DFT results

formula  case  functional  remark  result
low-density non-crystalline InGaZnO4 (mass density 5.53 g/cm³)  Zn atom (bonded to 5 O at 1.94 to 2.29 Å), pristine structure from quench run 1  r2SCAN with semicore states  such values missed their lab check; a learned potential made the glass; the sign means little, as η is near 1  ⁶⁷Zn NQCC (C_Q) -15.0 MHz
gas-phase reaction Mg(NiPr2)2 → Mg(NiPr2) + NiPr2  -  a collision-limit estimate on ωB97M(2)//PBE0-D3(BJ)  not checked against measurements  common logarithm of an upper bound on the high-pressure-limit rate constant in s⁻¹ at 200 °C -13.0; common logarithm of an upper bound on the high-pressure-limit rate constant in s⁻¹ at 300 °C -7.1; common logarithm of an upper bound on the high-pressure-limit rate constant in s⁻¹ at 400 °C -3.0